compound & symmetry & system & theory & result \\
\hline
Ni-Rh-Pt compound NiRhPt2 & P4/mmm & H_i center & r2SCAN & binding energy Eb of one inserted H atom -0.27 eV; volume change on inserting one H atom 2.7 Å³; net cell magnetic moment change ΔM for one added H atom -0.87 μB; drop in the cell's total magnetization with one H atom added 0.87 μB \\
LaNb2O6 & Pmma & - & r2SCAN, with faces that a learned potential relaxed and DFT didn't & E_f (5 nm NP, from slabs relaxed by MLIP, not DFT) -3.046 eV/atom \\
Pd-Cu-Ag compound Pd4CuAg & P-3m1 & (01-12) surface & r2SCAN & work function φ 5.02 eV \\
Al14Sr12O32Te & I-4 & Be_Al center & derived from HSE06, and from the study of a defect (r2SCAN, against HSE06's band edges, with one trapped carrier's self-interaction removed) & ΔE between dopant acceptor level EA and nearest band edge 1.17 eV \\